Simulation summary

When the Sn–O–La complex in polar HfO2 (3-fold coordinated O, Δμ(O) = −2 eV) is calculated with hybrid DFT (HSE06), the first-electron thermal trap depth below the CBM is 0.963 eV, the optical detrapping energy of the first captured electron is 2.25 eV, the U value of the defect is -0.509 eV and the BE is 0.000934 eV.